Calculated properties

Within DFT-PBEsol, Al_{Si} (site 1 of 5) in monoclinic W₃GeSi₅ [Cm, #8] (1 in 15) is found to have a DOS near E_F (about ±0.4 eV) of 0.180 states/eV per atom.
Pb_{Ga} in rhombohedral ordered In₀.₅Ga₀.₅S [R3m, #160] (1 in 7) was studied in PBE+D3(BJ), where its lattice parameter a equals 3.768 Å, its unit-cell parameter c equals 23.86 Å, its mean dopant-site bond length (CN = 4) equals 2.996 Å and its relative variation of the volume per atom equals 3.300 %.
Within DFT (r2SCAN), a (1 0 0) slab of tetragonal Nb₄CN₂ [I4/mmm, #139] (8.9 Å film) (remark: doubtful: it includes the strain energy of another functional's geometry) is found to have a surface energy γ of 1.74 J/m2.
A neutral Mn vacancy in L12 MnNi3 [Pm-3m] (32-atom cell, Mn-rich) was studied in SevenNet-0 (machine-learned potential), where its formation energy E_f equals 1.73 eV.